{"compound": "gaseous Zr(NEtMe)⁻", "system": "triplet, anion of: (ethylmethylamido)zirconium", "method": "PBE0-D3(BJ)//ωB97X-D3(BJ)", "remark": "the singlet is spin-contaminated, so the true gap is probably about twice this", "S–T gap E_singlet − E_triplet (without ZPVE) [eV]": 0.20}
{"compound": "gaseous IrCp(NH3)", "system": "name: ammine(cyclopentadienyl)iridium", "method": "PBE0-D3(BJ)//ωB97X-D3(BJ)", "remark": "the singlet is spin-contaminated, so the true gap is probably about twice this", "S–T gap E_singlet − E_triplet (without ZPVE) [eV]": 0.27}
{"compound": "gaseous Nb(NMe2)3", "system": "name: tris(dimethylamido)niobium", "method": "r2SCAN-D4//ωB97X-D3(BJ)", "S–T gap E_singlet − E_triplet (without ZPVE) [eV]": 0.33}
{"compound": "gaseous TaI2⁺", "system": "triplet, cation of: tantalum diiodide", "method": "r2SCAN-D4//ωB97X-D3(BJ)", "remark": "the singlet is spin-contaminated, so the true gap is probably about twice this", "S–T gap E_singlet − E_triplet (without ZPVE) [eV]": 0.20}
{"compound": "gaseous MoO(Me-amd)⁻", "system": "triplet, anion of: (N,N'-dimethylacetamidinato)oxomolybdenum", "method": "PBE0-D3(BJ)//ωB97X-D3(BJ)", "remark": "the singlet is spin-contaminated, so the true gap is probably about twice this; a ground state's spin is unsure", "S–T gap E_singlet − E_triplet (without ZPVE) [eV]": 0.02}
{"compound": "gaseous SiI⁻", "system": "triplet, anion of: iodosilylidyne radical", "method": "r2SCAN-D4//ωB97X-D3(BJ)", "remark": "the singlet is spin-contaminated, so the true gap is probably about twice this", "S–T gap E_singlet − E_triplet (without ZPVE) [eV]": 0.18}
{"compound": "gaseous Ge(vinyl)⁻", "system": "triplet, anion of: vinylgermanium", "method": "r2SCAN-D4//ωB97X-D3(BJ)", "remark": "the singlet is spin-contaminated, so the true gap is probably about twice this", "S–T gap E_singlet − E_triplet (without ZPVE) [eV]": 0.17}
{"compound": "gaseous Ru(allyl)⁺", "system": "triplet, cation of: (allyl)ruthenium", "method": "ωB97M-V//ωB97X-D3(BJ)", "remark": "the singlet is spin-contaminated, so the true gap is probably about twice this", "S–T gap E_singlet − E_triplet (without ZPVE) [eV]": 0.37}